DFT results

Formula, System, Theory, Remark, Ground-state q_Bader(O) [e], "Bader charge on O in the core-hole state, including the charge of the hole [e]"
pristine monoclinic ZrO2(-111), "surface O atom (bonded to 3 Zr, and to Cl of the adsorbate; 0.5 Å below the adsorbate-free surface's top heavy atom) beside intact adsorbed ClF3, coverage = 0.75/nm2", r²SCAN on r²SCAN+rVV10 geometries, "at best metastable, as a reacted form is lower", -1.12, -0.74